{"formula": "bare monoclinic HfO2(001)", "case": "F atom (bonded to Si, and to Hf of the surface; F-Si 1.69 Å, F-surface Hf 2.34 Å; one of 2 alike) of intact adsorbed SiF4, coverage 0.95 per nm²", "xc": "r2SCAN on r2SCAN+rVV10 geometries", "remark": "the surface is metastable, as it has a lower form; at best metastable, as a reacted form is lower; a bond of the surface opens", "Bader effective charge of fluorine in the ground state [e]": -0.83, "Q_Bader of F (final state, incl. core-hole charge) [e]": -0.04, "adsorbate Bader electron gain in the core-hole state (overstates charge transfer)": 0.17, "spread of initial-state F 1s binding-energy shifts over like sites (maximum minus minimum) [eV]": 0.33}
{"formula": "bare NiSi(010), in the setting Pnma, whose b is the shortest axis", "case": "F atom (bonded to Si; one of 2 alike) of intact adsorbed SiF2, coverage 0.89 per nm²", "xc": "r2SCAN on r2SCAN+rVV10 geometries", "remark": "the thin slab distorts; the surface is metastable, as it has a lower form; at best metastable, as a reacted form is lower", "Bader effective charge of fluorine in the ground state [e]": -0.85, "Q_Bader of F (final state, incl. core-hole charge) [e]": -0.07, "adsorbate Bader electron gain in the core-hole state (overstates charge transfer)": 0.98}